## 3C-gallium phosphide, Cd(Ga)–Mg(Ga) complex, charge -1, spin 1/2, about Cs symmetry, nucleus: Ga with 4 P at 2.30 to 2.37 Å, 2.3 Å from the atom with the most spin, mean of 2 alike
hybrid DFT (HSE06) results
remark: the isotropic part lacks core polarization
A_iso(⁶⁹Ga): -46.2 MHz
axial hyperfine coupling constant b of ⁶⁹Ga (with A∥ = a + 2b): -1.22 MHz

## beta-Ga2O3 (space group C2/m), Ca on Ga's site next to Si on Ga's site, charge +1, spin 1/2, on the Ga site with 4 O at a mean 1.84 Å and the Ga site with 6 O at a mean 2.00 Å, about C1 symmetry, nucleus: Ga with 4 O at 1.83 to 1.87 Å, 4.28 Å from the atom with the most spin
hybrid DFT (HSE06) results
remark: the isotropic part lacks core polarization
A_iso(⁶⁹Ga): -6.56 MHz
axial hyperfine coupling constant b of ⁶⁹Ga (with A∥ = a + 2b): 1.35 MHz

## IGZO (space group P2/m, #10), N(i) center, Ga and Zn ordered in rows, charge 0, spin 1/2, about Cs symmetry, nucleus: Ga with 1 N at 1.91 Å and 4 O at 1.93 to 1.94 Å, 1.91 Å from the atom with the most spin
hybrid DFT (HSE06) results
remark: the isotropic part lacks core polarization
A_iso(⁶⁹Ga): -114 MHz
axial hyperfine coupling constant b of ⁶⁹Ga (with A∥ = a + 2b): 2.37 MHz

## wurtzite GaN (space group P63mc), Fe on Ga's site next to interstitial Li, charge 0, spin 2, about Cs symmetry, nucleus: Ga with 4 N at 1.91 to 1.96 Å, 3.15 Å from the atom with the most spin, mean of 2 alike
DD-PBE0 on HSE06 geometries results
remark: the isotropic part lacks core polarization
A_iso(⁶⁹Ga): 11.1 MHz
axial hyperfine coupling constant b of ⁶⁹Ga (with A∥ = a + 2b): 0.99 MHz

## ordered Hf0.5Zr0.5O2 (space group Pc, #7), Ga(Hf)–Ga(Hf) complex, polar orthorhombic phase, Hf and Zr in alternate (001) planes, charge -1, spin 1/2, about C1 symmetry, nucleus: Ga with 6 O at 1.90 to 2.16 Å, part of the defect, 1.9 Å from the atom with the most spin
r2SCAN on HSE06 geometries results
remark: this charge is never the stable one; the isotropic part lacks core polarization; in a test radical the isotropic part was over 25% off the all-electron value
A_iso(⁶⁹Ga): -107 MHz
axial hyperfine coupling constant b of ⁶⁹Ga (with A∥ = a + 2b): 0.79 MHz

## ZB gallium arsenide, Zn(Ga)–V(As) complex, charge +1, spin 1/2, about Cs symmetry, nucleus: Ga with 3 As at 2.45 to 2.46 Å, with the most spin
hybrid DFT (HSE06) results
remark: this charge is never the stable one; the isotropic part lacks core polarization
A_iso(⁶⁹Ga): 831 MHz
axial hyperfine coupling constant b of ⁶⁹Ga (with A∥ = a + 2b): 70.8 MHz

## wurtzite AlN (space group P63mc), B on Al's site next to Ga on Al's site, charge +1, spin 1/2, about C1 symmetry, nucleus: Ga with 4 N at 1.93 to 2.04 Å, part of the defect, 3.74 Å from the atom with the most spin
DD-PBE0 on HSE06 geometries results
remark: the isotropic part lacks core polarization
A_iso(⁶⁹Ga): -0.90 MHz
axial hyperfine coupling constant b of ⁶⁹Ga (with A∥ = a + 2b): 0.35 MHz